First-principles data

Within DFT (r2SCAN), Co1 Ni1 Pt1 (space group #44) is found to have a heat of formation of -0.10 eV atom⁻¹. Within r²SCAN+rVV10, Ac2 O8 Si2 Sr1 (space group #166) is found to have a lowest optical phonon frequency of 58 cm^-1, a maximum phonon frequency ω_max at Γ (with NAC) of 1060 cm^-1, a total width of the hyperbolic bands of 277 cm^-1 and a lowest polar phonon frequency of 58 cm^-1. Within HSEsol, F2 O23 Si10 Zn4 (space group #5) is found to have a calculated band-gap energy of 5.77 eV. Within r²SCAN+U, Fe1 Mn1 O2 (space group #115) is found to have a calculated E_g (direct) of 0.63 eV.